First-principles data

single Sn interstitial in amorphous SiO2 containing one OH group for every six Si atoms, for q = +2, averaged over cells with only the lowest-energy site of each counted
functional: DFT (r2SCAN)
remark: this method missed its lab check; the glass is a bond-switching model
distance from Sn to its nearest neighbor: 2.27 Å